CaZnGe2N4 (space group I-4) by r2SCAN meta-GGA => magnitude of the Zn quadrupole coupling constant 23.3 MHz, highest nuclear quadrupole resonance frequency of zinc 6.98 MHz, EFG Vzz (N) -6.11 ×10²¹ V/m², (Vxx − Vyy)/Vzz at the N site 0.48, magnitude of the N quadrupole coupling constant 3.02 MHz, highest nuclear quadrupole resonance frequency of nitrogen 2.62 MHz
ZnMn3O7·3H2O (space group R-3) by r2SCAN+U+rVV10 => magnitude of the Mn quadrupole coupling constant 14.1 MHz, highest nuclear quadrupole resonance frequency of manganese 3.93 MHz